Q: What does HISS give for O_i at the a-SiO2/a-InGaZnO4 interface (model no. 2) (within amorphous InGaZnO4, 5.2 Å off interface 2, attached to 1 O in charge state q = +2, to 1 Si and 2 Zn in charge state q = -2) (remark: one site in one model; a metastable level in HSE06; the defect moves or rebonds away from this site; its depth differs with its charge; the same calculation in HSE06 missed its lab check)?
A: The transition level above valence band of amorphous InGaZnO4 (0/-1) is 2.16 eV.

Q: What does RPBE//rev-vdW-DF2 give for the ALD surface step RuF* + H* → Ru* + HF* on the Al/Ru-terminated RuAl(110) slab (remark: the saddle is only one stage's, and another may be higher; DFT didn't follow the whole path)?
A: The activation barrier from the separately adsorbed reactants is 1.73 eV.

Task: estimate the RPBE result for Ru (space group Fm-3m) ([100] compression with full transverse and shear relaxation) (remark: past the first instability in r2SCAN).
Answer: true compressive stress (at 16% compressive strain) 41.9 GPa

Q: What does PBE0-D3(BJ)/SMD//B3LYP-D4 with no outer waters and a literature proton hydration energy give for the aqueous half-reaction [TiOF(H2O)4]⁺ + e⁻ ⇌ [TiF(OH)2(H2O)3] (remark: the same calculation in ωB97M-V/SMD missed its lab check; the method's mean absolute error on like measurements is 0.38 V)?
A: The standard reduction potential vs SHE is -0.48 V.

Q: What does r²SCAN give for H_i defect in amorphous In-Sn oxide, cation ratio In:Sn = 1:1 (q = +1, hydroxyl site: O coordinated by Sn (2.18 Å), In (2.21 Å), In (2.61 Å), next O 2.36 Å away from H) (remark: a learned potential made the glass; this method's wavenumbers just missed their lab check)?
A: The harmonic O-H stretch wavenumber is 3719 cm-1, the O-H bond length is 0.968 Å and the Bader charge of H is 0.58 e.

Q: What does PBEsol give for HfB2 (space group P6/mmm) (AlB2-type structure, in shear on (10-10) along [-12-10], other stresses relaxed) (remark: the same calculation in r2SCAN missed its lab check)?
A: The ideal shear strength (first peak of the true stress) is 45.2 GPa.

Q: What does r²SCAN give for an O atom (bonded to 2 Ga and 1 Zn; 2.98 Å from the defect) at an O vacancy (charge 0; the missing O was bonded to 1 Ga and 2 Zn; nearest metals Ga at 1.5 Å, Zn at 1.6 Å, Zn at 1.8 Å, Zn at 2.9 Å and Zn at 3.8 Å) in amorphous oxide of Ga and Zn in the atomic ratio 1:1 (remark: such values missed their lab check; a learned potential made the glass)?
A: The quadrupole coupling C_Q of ¹⁷O is 5.11 MHz and the field-gradient asymmetry η is 0.77.

Q: What does RPBE on r2SCAN geometries give for amorphous TiSi with one Ti atom replaced by Pt (averaged over sites) (remark: not checked against measurements; a learned potential made the glass; sites were chosen for an easy hop of the host's atom)?
A: The barrier to hop into a neighbouring Ti vacancy is 0.55 eV.

Task: estimate the r2SCAN+rVV10//rev-vdW-DF2 result for HI* + O* → OH* + I* on the mixed silicon–titanium-terminated (0001) surface of Ti5Si3 (remark: not checked against measurements; run without spin, with rev-vdW-DF2's change with spin added; the program warned about an electronic state; an adsorbed atom has sunk below the surface).
Answer: reaction energy (each species adsorbed separately) -1.17 eV

Q: What does detailed balance with unit sticking on r2SCAN+rVV10//rev-vdW-DF2 give for adsorbed SiH3Cl on Sc–Si-terminated ScSi(010) (lattice constants ordered c < a < b) (remark: the same calculation in rev-vdW-DF2 missed its lab check on binding energies; some starts fell apart, so it may be short-lived)?
A: The log10 of the desorption rate constant in s⁻¹ (200 °C) is 2.1, the log10 of the desorption rate constant in s⁻¹ (300 °C) is 4.6 and the log10 of the desorption rate constant in s⁻¹ (400 °C) is 6.3.

Q: What does LAK with a full core hole on r2SCAN geometries give for an O atom (neighbours Ga at 1.91 Å (which has 4 O), Ga at 1.91 Å (4 O), In at 2.33 Å (5 O), In at 2.42 Å (6 O)) in low-density amorphous InGaZnO4 (5.24 g/cm³) (quenched sample no. 5, free of defects, convolved with a 1 eV broadening function, energies calibrated on the observed peak of ZnO) (remark: such values missed their lab check; a learned potential made the glass)?
A: The onset of the O K-edge absorption (where the cross-section reaches 0.25 Mb) is 532.45 eV, the centroid of the O K-edge absorption (over 528 to 548 eV) is 538.37 eV, the peak energy of the O K-edge absorption (1st of 2 peaks) is 534.3 eV and the peak energy of the O K-edge absorption (2nd of 2 peaks) is 537.7 eV.

Task: estimate the r²SCAN result for tin on the gallium site next to fluorine on the oxygen site (Sn_Ga–F_O) in monoclinic Ga2O3 (charge 0, O position with CN 3 and d(O–Ga) = 1.84–1.94 Å, plus Ga position with CN 6 and d(Ga–O) = 1.94–2.07 Å).
Answer: Bader charge of Ga (one atom 2.2 Å from the defect's centre) 1.86 e, Bader charge of Ga (one atom 2.3 Å from the defect's centre) 2.00 e, Bader charge of O (one atom 2.4 Å from the defect's centre) -1.31 e, Bader charge of O (one atom 2.6 Å from the defect's centre) -1.31 e, Bader charge of O (mean over 2 atoms 2.9 Å from the defect's centre) -1.31 e and Bader charge of O (mean over 3 atoms 3.0 Å from the defect's centre) -1.30 e